[PBEsol on rescaled r2SCAN geometries] MoSi2 (molybdenum disilicide) (I4/mmm), freestanding 0.59-nm-thick (101)-oriented thin film, 6 atomic layers, both faces Si-terminated and cut 0.99 Å above the next Mo layer, with 7.4 H atoms/nm² adsorbed in an ordered layer on the top face: density of states at the Fermi energy per conductor atom = 0.418 states/(eV atom)